Formula  Symmetry  Case  Functional  Mean atomic volume [Å³/atom]
CsRb2KH4  P4/mmm  -  PET-OMAD-S (machine-learned potential)  26.5
TaNi2Cu  P4/mmm  -  PBEsol  12.5
AgMgInS3  Cm  -  SCAN+rVV10  23.5
SrHOI  P63mc  external pressure of 3 GPa  PET-OMat-S (machine-learned potential)  21.4
InAl3AsSb3  Amm2  -  PBEsol+SOC  28.8
ScMnCo4  F-43m  -  GAM  13.5
Ta5Zr  P2/m  -  PET-OMat-S (machine-learned potential)  19.0
K6Hg3O  C2/m  at 2 GPa  LDA  28.3